Task: estimate the RPBE result for SZn in F-43m, no. 216 (in tension along [100], other stresses relaxed) (remark: past the first instability in r2SCAN).
Answer: true tensile stress at 47.5% strain 24.9 GPa, true tensile stress at 50% strain 25.0 GPa, true tensile stress at 52.5% strain 24.8 GPa, true tensile stress at 55% strain 24.6 GPa and true tensile stress at 57.5% strain 24.1 GPa

Q: What does r²SCAN molecular dynamics give for the recoil ejection of F from the surface of amorphous HfO2 with 6.7 OH per nm², then modified (added HF: 0.8 per nm²) (kick along the outward normal to the F atom, which has 1 F-Hf bond to the surface and lies 0.48 Å below the highest atom, 1.19 nm² cell at 0 K) (remark: not checked against measurements; a learned potential made the glass)?
A: The outward kinetic energy of the emitted fluorine atom far from the surface, estimated for a recoil of 10.6 eV is 2.30 eV.

Task: estimate the LAK on r²SCAN geometries result for a Ga atom (bonded to 4 O at 1.82 to 1.88 Å) in amorphous Ga-Zn mixed oxide with a molar Ga-to-Zn ratio of 5:1 (defect-free, quenched sample 4) (remark: such values missed their lab check; a learned potential made the glass).
Answer: ⁷¹Ga C_Q 14.1 MHz

Q: What does a mean-field microkinetic model on rev-vdW-DF2 (worse than guessing on published processes) give for thermal ALD of RhAl on Al/Rh-terminated RhAl(110) from Rh(acac)3, then Al(CH3CH(CH2)CH3)3 (doses: 10 Pa for 2 s then 100 Pa for 10 s, with 5 s purges, acac: acetylacetonate) (remark: this model missed its lab check; the model has no sink for the precursor's carbon, so any that stays limits growth; the cycles deposit an excess of the co-reactant's metal, with solid Al2O3 favoured; the co-reactant alone keeps depositing its own metal)?
A: The net GPC (Al, 300 °C) is 96 atoms/nm².

Task: estimate the BEEF-vdW on rev-vdW-DF2 geometries result for an ordered monolayer of the alkyne C20H38 (R-C≡CH → RCC* + ½ H2, R = octadecyl) on adsorbate-free Pt(111) surface (4.28 molecules per nm², 2 per cell) (remark: not checked against measurements; includes a rearrangement of the surface).
Answer: reaction energy per molecule relative to the uncoated surface and gas-phase molecules (negative = favorable) -1.84 eV

Task: estimate the LAK on r²SCAN geometries result for a Ga atom (bonded to 5 O at 1.88 to 2.08 Å) in amorphous In-Ga mixed oxide with a molar In-to-Ga ratio of 1:5 (defect-free, quenched sample 8) (remark: such values missed their lab check; a learned potential made the glass).
Answer: ⁷¹Ga C_Q -13.3 MHz

Task: estimate the RPBE//r²SCAN+rVV10 result for the reaction O-SiH2(NEt2)* + O3 → O-SiH2(NEtCHMe-OOOH)* (oxidant's insertion; following O-H* + SiH2(NEt2)2 → O-SiH2(NEt2)* + HNEt2; the grafted Si is bonded to one O of the surface) on hydroxylated (101) surface of α-cristobalite SiO2, 4.9 OH nm⁻², all single silanols (1.63 nm² cell) (remark: not checked against measurements; other bonds change too).
Answer: reaction energy with the separated reactants as the zero of energy, to the product -1.52 eV

Task: estimate the DFT (r2SCAN) result for AlCo in Pm-3m, no. 221 (under a constant hydrostatic pressure of 4 GPa, in tension along [111], other stresses relaxed, stress and strain counted from the hydrostatic state) (remark: run without spin, though a magnetic state lies lower at the highest stress).
Answer: minimum acoustic wave modulus ρv_min² (20% strain in tension) 22.9 GPa